Calculated properties

crystal  symmetry  case  functional  ionisation energy [eV]
GeSiC  I41md  (110) surface, 14.2 Å film  GGA-PBEsol  5.16
monoclinic Ge$_5$Si  No. 4  (100) slab, 11.8 Å film, hydrogen-capped  GGA-PBEsol  4.83
BaSiF6  Fm-3m  (110) surface, 6.0 Å film  r²SCAN+D4  8.22
monoclinic SrZrPdTe$_3$  No. 11  (010) slab, 4.1 Å film  GGA-PBEsol  4.73